Simulation summary

TaO₂Cl₂ [P-1, #2]
functional: r²SCAN+rVV10
formation energy per atom: -2.17 eV atom⁻¹

LuPt₂Sn [P6₃/mmc, #194]
functional: r²SCAN
shear elastic modulus: 57 GPa
modulus of elasticity: 153 GPa

2H-PbI₂ [P-3m1, #164]
functional: HSE06
theoretical direct gap Eg^dir: 3.09 eV
measured: band gap 2.3 eV

K₂BiTaO₆ [R-3m, #166]
functional: r²SCAN
volume per atom: 13.5 Å^3/atom

Cs₂MgBrCl₃ [Pnma, #62]
functional: an optimally tuned hybrid (PBE-based)
tuned short-range exact-exchange mixing parameter: 51.4 %
quadratic spread of the Wannier function used to tune the functional: 2.31 Å²

BaMgTe2 [P2/m]
functional: HSEsol
theoretical direct gap Eg^dir: 2.33 eV
D_calc: 4.53 g/cm^3
energy relative to competing phases: 110 meV/atom

ordered CsBr₀.₃Cl₀.₇ [Cmmm, #65]
functional: PBE
magnetic moment per atom: 0.00 Bohr magnetons per atom

Ca₂MnCuSi₂ [P4/nmm, #129]
functional: r²SCAN
formation energy per atom: -0.48 eV atom⁻¹

Ba₂CoMoO₆ [I4/mmm, #139]
functional: r²SCAN
formation energy per atom: -2.50 eV atom⁻¹

Ta₂ReCoP₂ [Pmc2₁, #26]
functional: r²SCAN
volume per atom: 13.5 Å^3/atom

TlAuF₄ [I4/mcm, #140]
functional: r²SCAN
magnetic moment per atom: 0.00 Bohr magnetons per atom

AgAsF₆ [R-3m, #166]
functional: r²SCAN
D_calc: 4.60 g/cm^3
energy relative to competing phases: 42 meV/atom
cohesive energy per atom: 3.41 eV atom⁻¹